Ti2NbCN2 (space group P-3m1), -4.5% isotropic strain within the (0001) plane; GGA-PBEsol; total energy per atom referenced to zero strain 69.25 meV/atom; direction-averaged in-plane stress σ_ip (positive for tension) -26.10 GPa
Ti3Nb3Ga2 (space group Pmm2); WC; DOS near E_F (about ±0.2 eV) 1.316 states/eV per atom
Ge2Si (space group C2/m), at 8 gigapascals; PET-OMat-S (machine-learned potential) (remark: without LO-TO splitting); highest Γ-point phonon frequency 505 cm-1
fcc Mg; TPSS (remark: doubtful: it includes the strain energy of another functional's geometry); structural energy difference relative to the P63/mmc form -0.93 meV/atom